Simulation summary

formula	case	functional	remark	result
F-covered GaN(10-10) at a coverage of 12.2 F atoms/nm², starting from the clean surface	0.99 nm² supercell	HSE06//r²SCAN+rVV10	a rebuilt layer, which a real surface needn't reach	highest occupied level of the slab's upper half (relative to vacuum) -7.06 eV; lowest unoccupied level of the slab's upper half (relative to vacuum) -4.12 eV
amorphous In-Ga-Zn oxide (In:Ga:Zn = 1:2:1)	O atom (bonded to 2 Ga and 1 Zn; 3.04 Å from the defect) at an O vacancy holding one H (charge -1; as H on metal; the missing O was bonded to 3 Ga; nearest metals In at 1.6 Å, Zn at 1.7 Å, In at 2.6 Å, Ga at 2.7 Å and Zn at 3.9 Å)	r2SCAN	not checked against measurements; a learned potential made the glass; metals trap two of the electrons, and in HSE06 such forms are almost never as stable as charge +1; without the cell's charged background, about 0.2 eV higher per unit of positive charge; with the core hole its sign may differ	initial-state O 1s binding-energy shift (relative to its element's mean in the defect-free film) 0.19 eV; initial-state O 1s binding-energy shift (relative to the same atom without the defect) 0.35 eV
clean (110) surface of tungsten	reaction Hf(OtBu)4 → C16H35HfO4* + H* (by C-H scission; Hf(OtBu)4 = tetrakis(tert-butoxo)hafnium) at a full inhibitor layer of ethanol (bound by EtOH → C2H5O* + ½ H2; 6.7 per nm²), less one molecule per cell,, surface cell area 1.48 nm²	r²SCAN+rVV10	not checked against measurements; the inhibitors move aside, over an unknown barrier; the reference layer relaxed to a lower form	reaction energy (from the separated reactants to the adsorbed products) 0.24 eV
B4 zinc(II) oxide	substitutional Ti impurity at the Zn site (Ti_Zn), defect charge +2, conc. 1E20 cm-3, w/o free-carrier scattering, directional avg.	PBEsol (partly with r²SCAN force constants) + T-matrix and Boltzmann transport	the same calculation in r2SCAN missed its lab check on dopants that give free carriers	lattice thermal conductivity at 300 K (with only the defect's mass change) 45.4 W/(m K)
missing O atom near the interface of amorphous Al2O3 with amorphous InGa3Zn2O8	at a depth of 0.4 Å in amorphous Al2O3 from interface 2, with 2 Al, 1 Ga and 1 In nearest neighbors	r2SCAN	one site in one model; shallow levels aren't counted; includes a wider rearrangement of the stack; a lower structure may be missing	stable charge across the gap of amorphous InGa3Zn2O8 2 e
gas-phase reaction [AlH2(NEtMe)]2 → 2 AlH2(NEtMe)	-	a collision-limit estimate on PBE0-D3(BJ)	not checked against measurements	log10 of an upper bound on the high-pressure rate constant in s⁻¹ (200 °C) -4.9; log10 of an upper bound on the high-pressure rate constant in s⁻¹ (300 °C) -0.4; log10 of an upper bound on the high-pressure rate constant in s⁻¹ (400 °C) 2.7
In-Ga-O in the amorphous phase (In:Ga at. ratio 1:2)	In atom (bonded to 5 O; 1.91 Å from the defect) at an O vacancy (charge +2; the missing O was bonded to 1 In and 2 Ga; nearest metals In at 1.9 Å, Ga at 2.0 Å, Ga at 2.1 Å, In at 3.3 Å and In at 3.4 Å)	HSE06 on r²SCAN geometries	such values missed their lab check, which had only other elements; a learned potential made the glass; includes a lasting rearrangement of the glass; the sign means little, as η is near 1	quadrupole coupling C_Q of ¹¹⁵In -325 MHz
C-type dysprosia	W interstitial (W_i)	HSE06	a lower state may be missing; spin-orbit coupling matters here, and is left out; less sure for a partly filled d or f shell; the host's gap may be too narrow; this method missed its lab check	transition level above valence band (+3/+2) 3.15 eV; transition level below conduction band (+3/+2) 2.33 eV; transition level above valence band (+2/+1) 3.44 eV; transition level below conduction band (+2/+1) 2.03 eV; transition level above valence band (+1/0) 4.30 eV; transition level below conduction band (+1/0) 1.17 eV